{"formula": "a single S adatom on bare InP(110)", "xc": "DFT (PBEsol)", "remark": "not checked against measurements; probably depends on the cell's size", "adsorption energy from the free atom (negative if bound) [eV]": -3.507}
{"formula": "single Ru atom adsorbed on Ag(111) at a biaxial strain of −3%", "xc": "DFT (PBEsol)", "remark": "the same calculation in r2SCAN+rVV10 missed its lab check on metal adatoms", "adsorption energy from the free atom (negative if bound) [eV]": -2.978}
{"formula": "single Sb adatom on the Pd(100) surface", "xc": "DFT (PBEsol)", "remark": "not checked against measurements", "adsorption energy from the free atom (negative if bound) [eV]": -5.701}
{"formula": "isolated Nb adatom on the clean p(2×2) buckled-dimer Si(100) surface", "xc": "r2SCAN+rVV10", "remark": "this method missed its lab check on metal adatoms", "adsorption energy from the free atom (negative if bound) [eV]": -5.746}
{"formula": "a single Ni adatom on W(110) under 1.5% of biaxial tension", "xc": "r2SCAN+rVV10", "remark": "this method missed its lab check on metal adatoms", "adsorption energy from the free atom (negative if bound) [eV]": -4.785}
{"formula": "single Re adatom on the Hf(0001) surface", "xc": "r2SCAN+rVV10", "remark": "this method missed its lab check on metal adatoms; the slab's magnetism may be an artefact", "adsorption energy from the free atom (negative if bound) [eV]": -5.920}
{"formula": "a single In adatom on bare θ-TaN(0001), ending in Ta", "xc": "rev-vdW-DF2", "remark": "the same calculation in r2SCAN+rVV10 missed its lab check on metal adatoms", "adsorption energy from the free atom (negative if bound) [eV]": -3.081}
{"formula": "a single Al adatom on monolayer WSe2 under 1.5% of biaxial tension", "xc": "r2SCAN+rVV10", "remark": "this method missed its lab check on metal adatoms; may depend on the cell and k-mesh", "adsorption energy from the free atom (negative if bound) [eV]": -1.080}
{"formula": "single F adatom on the Ir(100) surface", "xc": "RPBE", "remark": "not checked against measurements", "adsorption energy from the free atom (negative if bound) [eV]": -3.399}
{"formula": "single Al atom adsorbed on Ru(0001) at a biaxial strain of −1.5%", "xc": "RPBE", "remark": "the same calculation in r2SCAN+rVV10 missed its lab check on metal adatoms", "adsorption energy from the free atom (negative if bound) [eV]": -3.622}
{"formula": "single Pt atom adsorbed on Au(111) at a biaxial strain of −3%", "xc": "DFT (PBEsol)", "remark": "the same calculation in r2SCAN+rVV10 missed its lab check on metal adatoms", "adsorption energy from the free atom (negative if bound) [eV]": -4.226}
{"formula": "single Sn adatom supported on a WS₂ monolayer sheet", "xc": "rev-vdW-DF2", "remark": "the same calculation in r2SCAN+rVV10 missed its lab check on metal adatoms", "adsorption energy from the free atom (negative if bound) [eV]": -1.035}
{"formula": "individual tungsten adatom on a two-monolayer pseudomorphic iridium film on Rh(111)", "xc": "r2SCAN+rVV10", "remark": "this method missed its lab check on metal adatoms; the program warned about an electronic state; the slab's magnetism may be an artefact; the added element's arrangement is assumed", "adsorption energy from the free atom (negative if bound) [eV]": -6.671}
{"formula": "single Ni atom adsorbed on Pt(111) at a biaxial strain of −3%", "xc": "RPBE", "remark": "the same calculation in r2SCAN+rVV10 missed its lab check on metal adatoms", "adsorption energy from the free atom (negative if bound) [eV]": -3.306}
{"formula": "single Al atom adsorbed on Cu(111) at a biaxial strain of −1.5%", "xc": "r2SCAN+rVV10", "remark": "this method missed its lab check on metal adatoms", "adsorption energy from the free atom (negative if bound) [eV]": -3.281}
{"formula": "a single Au adatom on Nb(110)", "xc": "RPBE", "remark": "the same calculation in r2SCAN+rVV10 missed its lab check on metal adatoms", "adsorption energy from the free atom (negative if bound) [eV]": -3.435}
{"formula": "single Si adatom on the Mo(211) surface", "xc": "RPBE", "remark": "not checked against measurements", "adsorption energy from the free atom (negative if bound) [eV]": -5.596}
{"formula": "a single Ni adatom on bare β-Si3N4(0001)", "xc": "DFT (PBEsol)", "remark": "the same calculation in r2SCAN+rVV10 missed its lab check on metal adatoms; functionals disagree on its spin; the surface is metastable, as it has a lower form", "adsorption energy from the free atom (negative if bound) [eV]": -5.119}
{"formula": "single Ni adatom on the Zn(0001) surface", "xc": "RPBE", "remark": "the same calculation in r2SCAN+rVV10 missed its lab check on metal adatoms; the adatom is partly embedded, or the surface buckles under it", "adsorption energy from the free atom (negative if bound) [eV]": -2.541}
{"formula": "single In atom adsorbed on clean WC(0001) with W as the outermost layer", "xc": "RPBE", "remark": "the same calculation in r2SCAN+rVV10 missed its lab check on metal adatoms", "adsorption energy from the free atom (negative if bound) [eV]": -2.294}